First-principles data

* monoclinic TiZn₂Si (C2/m, no. 12): r²SCAN+D3(BJ)-ATM V/N 13.8 Å³ per atom
* monoclinic Ba₂SrPbTe₂S₂ (P2/m, no. 10): PET-MAD-S 1.6 (machine-learned potential) V/N 35.1 Å³ per atom
* tetragonal MgTi₂Mo (P4/mmm, no. 123): r²SCAN V/N 17.7 Å³ per atom
* cubic BaMgZn₂ (Fm3̄m, no. 225): WC V/N 24.5 Å³ per atom
* orthorhombic PdIrGe₂ (Pmc2₁, no. 26): r²SCAN+rVV10 V/N 15.7 Å³ per atom
* Au3Cu5 (Cmmm): PET-MAD-S 1.6 (machine-learned potential) V/N 13.9 Å³ per atom
* trigonal ordered Cd₀.₅Hg₀.₅S (P3m1, no. 156), (3,3) superlattice: r²SCAN V/N 25.7 Å³ per atom
* monoclinic TaPt₅ (P2/m, no. 10): HSE06 V/N 15.4 Å³ per atom
* CrB-type YGe, biaxial ε_∥ = -1.6%, (001) plane: PBEsol V/N 21.5 Å³ per atom
* tetragonal ThGeSe (I4/mmm, no. 139): r²SCAN V/N 24.2 Å³ per atom
* orthorhombic Mg₃Au₂Cu (Cmmm, no. 65): PBEsol V/N 16.6 Å³ per atom
* rock-salt barium monoxide: r²SCAN V/N 21.3 Å³ per atom
* Cu2CdGeTe4 (I-42m), at 1 GPa: HSE06 V/N 28.3 Å³ per atom
* orthorhombic SrYLiSe₃ (Cmcm, no. 63): HSE06 V/N 25.1 Å³ per atom
* tetragonal HfIn₂Ga (I4̄m2, no. 119): PBEsol V/N 20.0 Å³ per atom
* tetragonal Ti₆Mo₃WAl₂ (I4mm, no. 107): PBEsol V/N 15.6 Å³ per atom